{"compound": "AgZn2(10-10) surface", "space_group": "P6_3/mmc, hexagonal", "system": "4.4 Å thick", "method": "r2SCAN", "remark": "doubtful", "D(E) averaged from about 0.2 eV below to about 0.2 eV above EF [states/eV per atom]": 0.334}
{"compound": "GeIn2Te4", "space_group": "R-3m", "system": "sheet, 2 layers", "method": "LDA", "remark": "doubtful: the result may owe much to the strain of another method's geometry", "D(E) averaged from about 0.2 eV below to about 0.2 eV above EF [states/eV per atom]": 0.249}
{"compound": "Al3Sn", "space_group": "I4/mmm, tetragonal", "method": "r2SCAN", "D(E) averaged from about 0.2 eV below to about 0.2 eV above EF [states/eV per atom]": 0.398, "Fermi-surface average of vF [10⁵ m/s]": 14.04}
{"compound": "Ni3In2Bi2(001) surface", "space_group": "C2/m, monoclinic", "system": "15.7 Å thick", "method": "PBE", "D(E) averaged from about 0.2 eV below to about 0.2 eV above EF [states/eV per atom]": 0.534}
{"compound": "CdSnAs2(11-20) surface", "space_group": "R-3m, rhombohedral", "system": "8.0 Å thick", "method": "LDA", "D(E) averaged from about 0.2 eV below to about 0.2 eV above EF [states/eV per atom]": 0.432}
{"compound": "YSc2N3", "space_group": "P-3m1, trigonal", "method": "PBEsol", "D(E) averaged from about 0.2 eV below to about 0.2 eV above EF [states/eV per atom]": 0.029}
{"compound": "InGaTe2(11-20) surface", "space_group": "R-3m, rhombohedral", "system": "8.5 Å thick", "method": "PBE", "D(E) averaged from about 0.2 eV below to about 0.2 eV above EF [states/eV per atom]": 0.405}
{"compound": "PtCoO2 delafossite(11-20) surface", "system": "4.2 Å thick", "method": "PBEsol", "D(E) averaged from about 0.2 eV below to about 0.2 eV above EF [states/eV per atom]": 0.905}